Task: estimate the LDA result for InZnGe in No. 216 (remark: without LO-TO splitting).
Answer: highest zone-center phonon 144 cm-1

Task: estimate the PBE+D3(BJ) result for ZnCdCl4 in No. 12 (remark: without LO-TO splitting).
Answer: highest zone-center phonon 238 cm-1